crystal & system & method & remark & change in adsorption energy from the clean surface (positive if weaker) [eV] \\
\hline
CH₃O(ads) on Ir(111) at a preadsorbed hfac coverage of 1.9 nm⁻² & 1.61 nm² cell, hfac: hexafluoroacetylacetonate & rev-vdW-DF2 & this method missed its lab check on clean surfaces; the clean surface's cell may differ in width & -0.06 \\
Al(CH₃)₃(ads) on Rh(211) at a preadsorbed hfac coverage of 1.7 nm⁻² & 1.78 nm² cell, hfac: hexafluoroacetylacetonate & rev-vdW-DF2 & this method missed its lab check on clean surfaces; the layer rearranges into a higher form than its reference, and a lower one may exist; an adsorbed state may be short-lived; it may split as it lands; the layer has a lower arrangement that the search missed; the search may have missed a lower arrangement of the layer; the clean surface's cell may differ in width & 0.05 \\